DFT results

a-In–Ga–Zn–O with cation ratio In:Ga:Zn = 2:1:3, O vacancy with one H 3.5 Å away (charge 0; as H on metal; the missing O was bonded to 1 Ga and 3 Zn; the metals nearest to the vacant site are Zn at 1.6 Å, Zn at 2.0 Å, Zn at 2.0 Å, Zn at 2.2 Å and Zn at 3.2 Å) by HSE06 (remark: not checked against measurements; a learned potential made the glass; a separate and much higher structure than the next lower charge's) -> energy relative to the average of the two neighboring charge states (positive if this form is never stable) 2.28 eV
amorphous In-Ga mixed oxide with a molar In-to-Ga ratio of 1:5, O vacancy (charge +1; the missing O was bonded to 1 In and 2 Ga; nearest metals In at 2.1 Å, Ga at 2.2 Å, Ga at 2.4 Å, Ga at 2.8 Å and Ga at 2.8 Å) by HSE06 (remark: not checked against measurements; a learned potential made the glass) -> energy relative to the average of the two neighboring charge states (positive if this form is never stable) 0.17 eV
InGaZnO4 (amorphous, quench rate = 270 K/ps), O vacancy (charge +1; the missing O was bonded to 2 In and 1 Ga; nearest metals In at 1.1 Å, In at 2.4 Å, Ga at 2.9 Å, Ga at 3.3 Å and Zn at 3.7 Å) by HSE06 (remark: not checked against measurements; a learned potential made the glass; the structure isn't a minimum in HSE06) -> energy relative to the average of the two neighboring charge states (positive if this form is never stable) 0.78 eV